DFT results

With derived from perturbation theory for the dielectric response (r²SCAN), we obtain for Hf2Cl7 (C2, no. 5) a max. principal BEC of Hf of 8.71 e and a greatest of the three principal refractive indices of 2.38.